First-principles data

Task: estimate the r2SCAN result for neutral antisite phosphorus on the arsenic sublattice (PAs) (site 2 of 3) in Nb3As2P [Imm2, orthorhombic] (36-atom simulation cell, with respect to the elemental phases).
Answer: energy of formation -0.52 eV

Task: estimate the HISS result for the (100) surface of AcHO2 [P21, monoclinic] (12.7 Å thin film).
Answer: CBM depth below vacuum 0.90 eV

Q: What does PBEsol give for WZrMn2O8 [Cmmm, orthorhombic] (remark: not the ground state)?
A: The net spin moment is 0.67 μB per atom.

Q: What does PBEsol give for the (110) surface of CsCl2 [I4/mmm] (10.0 Å film)?
A: The surface energy γ is 0.09 J/m^2.

Q: What does r2SCAN give for the (010) surface of Ge2Bi2Se5 [Cm, monoclinic] (11.5 Å thin film)?
A: The mean nearest-neighbor separation is 2.593 angstrom, the z_max − z_min of the slab's atomic positions is 8.918 angstrom and the minimum interatomic distance is 2.523 angstrom.

Q: What does r2SCAN give for a selenium-for-phosphorus substitution (SeP) in ZnMgSi2P4 [I-4, tetragonal] (on 1 of 16 sublattice sites)?
A: The ΔE_sub is 0.77 eV.

Q: What does optB88-vdW give for Sn3TaS7Se [P3m1, trigonal]?
A: The D(E) averaged from about 0.4 eV below to about 0.4 eV above EF is 0.202 states/eV per atom.

Task: estimate the r2SCAN+D3(BJ) result for neutral antisite zirconium on the hafnium sublattice (ZrHf) (site 3 of 4) in ZrHf4SSe9 [P3m1, trigonal] (45 atoms/cell).
Answer: mean outward displacement of first-shell atoms from the defect site 0.019 angstrom and max. displacement of host atoms 0.019 angstrom